We ran DFT (r2SCAN) on V5W3 (Cmmm) (on the lattice of Ta5W3) and found that its bulk resistivity at room temperature is 44 μΩ cm. When ScTiP2 (I4_1/amd) is calculated with DFT (r2SCAN), the bulk resistivity at room temperature is 39 μΩ cm. We ran DFT (r2SCAN) on ordered Zr0.75Hf0.25Zn (P4/mmm) (remark: doubtful) and found that its bulk resistivity at room temperature is 31 μΩ cm. We ran DFT (PBEsol) on Hf2ZrTiN4 (P3m1) and found that its bulk resistivity at room temperature is 18 μΩ cm. We ran DFT (r2SCAN) on Mg3Y3Zn2Al (P-62m) and found that its bulk resistivity at room temperature is 38 μΩ cm. When Mg6AgZn (I4/mmm) is calculated with DFT (r2SCAN), the bulk resistivity at room temperature is 7 μΩ cm. We ran DFT (PBEsol) on W3IrPt2 (P4/mmm) (in the unit cell of Nb3IrPt2) and found that its bulk resistivity at room temperature is 37 μΩ cm. We ran DFT (PBEsol) on RhPt3 (P4/mmm) and found that its bulk resistivity at room temperature is 10 μΩ cm. When MgWPt2 (P4/mmm) is calculated with DFT (PBEsol), the bulk resistivity at room temperature is 13 μΩ cm. We ran DFT (r2SCAN) on TaIrAl (P-62m) and found that its bulk resistivity at room temperature is 73 μΩ cm. We ran DFT (PBEsol) on Ag2CuAl (P4mm) and found that its bulk resistivity at room temperature is 6 μΩ cm. We ran DFT (r2SCAN) on TiMoAuAl (Pmmm) and found that its bulk resistivity at room temperature is 26 μΩ cm. When Ba3La (Pm-3m) is calculated with DFT (PBEsol), the bulk resistivity at room temperature is 50 μΩ cm. We ran DFT (r2SCAN) on Zn2CuAl (Cmmm) and found that its bulk resistivity at room temperature is 6 μΩ cm. We ran DFT (PBEsol) on CoNiB2 (Amm2) and found that its bulk resistivity at room temperature is 15 μΩ cm. When Ti3CuAl2 (Pm) is calculated with DFT (r2SCAN), the bulk resistivity at room temperature is 76 μΩ cm. When V2W (I4/mmm) is calculated with DFT (r2SCAN), the bulk resistivity at room temperature is 16 μΩ cm. When Ti5MoAl2C4 (P3m1) is calculated with DFT (r2SCAN), the bulk resistivity at room temperature is 40 μΩ cm. We ran DFT (r2SCAN) on Ca2PdAgP2 (P-6m2) (in the unit cell of Ca2PdCuP2) and found that its bulk resistivity at room temperature is 14 μΩ cm. We ran DFT (r2SCAN) on Sc2AsTe (P63/mmc) and found that its bulk resistivity at room temperature is 26 μΩ cm. We ran DFT (r2SCAN) on Ti2GaN (R-3m) and found that its bulk resistivity at room temperature is 24 μΩ cm. When MgScZnNi (F-43m) is calculated with DFT (PBEsol), the bulk resistivity at room temperature is 15 μΩ cm. When AlB (R-3m) is calculated with DFT (PBEsol), the bulk resistivity at room temperature is 4 μΩ cm. We ran DFT (PBEsol) on MgPtSn (F-43m) and found that its bulk resistivity at room temperature is 7 μΩ cm.